Simulation summary

Formula	Space group	System	Functional	Remark	Result
amorphous Ga$_{2}$O$_{3}$ (a-Ga$_{2}$O$_{3}$)	-	Ga atom (neighbours O at 1.89, 1.89, 1.90, 1.93 and 1.95 Å; nearest metal Ga at 2.84 Å; 5.24 Å from the defect) at interstitial H (charge 0; as a hydroxyl; nearest metals Ga at 2.1 Å, Ga at 2.5 Å, Ga at 2.6 Å, Ga at 3.0 Å and Ga at 3.0 Å)	HSE06 on r2SCAN geometries	a learned potential made the glass; it may ionize in a larger cell; this form is never the stable one in HSE06	N$_{s}$↑ − N$_{s}$↓ in the atom's PAW sphere 0.004 electrons; p-orbital spin population in the atom's PAW sphere 0.001 electrons; d-projected spin population within the atomic PAW sphere 0.000 electrons
α-Al2O3	R-3c	Rh on Al's site, net spin 0 μB at charge 0 and 1 μB at charge -1	HSE06 + one-dimensional multiphonon theory	from an extrapolated curve; such values missed their lab check badly, and real capture can be far faster	direct nonradiative multiphonon electron capture cross section at T = 300 K, initial charge state 0 8.6e-17 cm²; direct nonradiative multiphonon electron capture cross section at T = 150 K, initial charge state 0 9.2e-17 cm²; direct nonradiative multiphonon electron capture cross section at T = 450 K, initial charge state 0 1.1e-16 cm²; electron capture coefficient C$_{n}$ at 300 K by direct multiphonon capture, initial charge state 0 1.6e-09 cm³/s; local Arrhenius activation energy of the electron-capture cross-section σ$_{n}$ at about 300 K, trap charge 0 before capture 0.01 eV
Zr (zirconium)	No. 194	vacancy-mediated cobalt diffusion, substitutional on the Zr site, paired with V_Zr	optB86b-vdW on r2SCAN geometries	not checked against measurements; a lower path may be missing	E$_{m}$ (3D) 0.73 eV; highest saddle-point energy for solute jumps, relative to the most stable solute–vacancy pair 0.73 eV
monoclinic hafnium oxide	-	fluorine interstitial defect (F$_{i}$), net spin moment: 2 μB for charge +1, 1 μB for charge 0, metastable defect configuration for charge 0	HISS	the same atoms are lower as another defect; this method missed its lab check	(+/0) thermodynamic transition level above the valence band edge 1.11 eV; (+/0) thermodynamic transition level below the conduction band edge 5.47 eV